Simulation summary

crystal & space group & functional & density [g/cm^3] & E$_{coh}$ per atom [eV atom⁻¹] & D(E$_{F}$) [per eV per atom] \\
\hline
V$_{2}$NiSb$_{2}$ & P-6m2, no. 187 & r2SCAN+rVV10 & 7.61 & 4.30 & 0.654 \\